We ran DFT-r2SCAN on LiBiF6 (space group P312) and found that its isotropic shear modulus μ (Hill approximation) is 19.40 GPa, its Young's modulus E in the Hill approximation is 47.72 GPa, its c11 is 51.29 GPa, its c12 is 15.66 GPa and its c13 is 16.54 GPa.

We ran AM05 on InGa₄AsBi₄ (space group R3m, no. 160) and found that its calculated bandgap energy is 0.00 eV.

When Sr₂Au₄ZnAgAl₄ (space group C2/m, no. 12) is calculated with DFT-r2SCAN, the calculated density is 8.211 g cm⁻³, the mean distance to the closest neighbouring atom is 2.729 Å, the a-axis lattice constant is 16.80 Å, the lattice parameter b is 4.395 Å, the unit cell dimension c is 7.648 Å and the interaxial angle β in the conventional cell is 116.9 °.

When BaCaTe₂ (space group R3m, no. 160) is calculated with DFT-PBEsol (remark: without LO-TO splitting), the ω_max(Γ) is 195 cm-1.

We ran DFT-r2SCAN on Ti₂FeIr₂NiAl₂ (space group P-4m2, no. 115) and found that its atomic volume is 13.3 Å3/atom.

When magnesium aluminum oxide spinel (under uniaxial strain of -1% in the [110] direction) is calculated with DFT-r2SCAN, the elastic strain energy is 0.855 meV per atom and the stress along the uniaxial loading direction (positive for tension) is -2.918 GPa.

When VRh (space group P2/m, no. 10) is calculated with HISS (remark: without LO-TO splitting), the ω_max(Γ) is 322 cm-1.

When MgZr3N (space group Pmmm) (-1.2% uniaxial strain along [100]) is calculated with PET-OMAD-S (machine-learned potential), the elastic strain energy is 1.328 meV per atom and the stress along the uniaxial loading direction (positive for tension) is -1.892 GPa.